Simulation summary

Within r²SCAN, Ca1 Cu1 (Pm$\bar{3}$m) is found to have an electrons' mean free path at 300 K of 7.187 nm.
Within r²SCAN, Li1 Rh2 Si2 (P4/mbm) is found to have an electrons' mean free path at 300 K of 8.753 nm.
Ba1 Y1 (P$\bar{6}$m2) was studied in PBEsol, where its electrons' mean free path at 300 K equals 1.626 nm.
Mo1 Ni3 (Pmmm) was studied in r²SCAN, where its electrons' mean free path at 300 K equals 5.184 nm.
Within r²SCAN, ZnAgCu (P3m1) (remark: doubtful) is found to have an electrons' mean free path at 300 K of 18.13 nm.
Cu1 Ni4 Zr1 (F$\bar{4}$3m) was studied in r²SCAN, where its electrons' mean free path at 300 K equals 8.837 nm.
Ni1 Si1 Ta1 (F$\bar{4}$3m) (under an applied pressure of 20 GPa) was studied in r²SCAN (remark: doubtful), where its electrons' mean free path at 300 K equals 1.486 nm.
Ba2NiGe (R3m) was studied in PBEsol (remark: doubtful), where its electrons' mean free path at 300 K equals 6.305 nm.